Simulation summary

An O atom (bonded to 2 In and 2 Zn; 3.08 Å from the defect) at an O vacancy (charge 0; the missing O was bonded to 2 In and 1 Ga; nearest metals In at 1.7 Å, In at 1.8 Å, Ga at 2.2 Å, Ga at 2.9 Å and In at 3.4 Å) in amorphous InGaZnO₄ with a low mass density of 5.24 g cm⁻³ was studied in DFT (r2SCAN) (remark: such values missed their lab check; a learned potential made the glass), where its C_Q (e²qQ/h) of ¹⁷O equals 2.92 MHz and its quadrupolar asymmetry equals 0.47.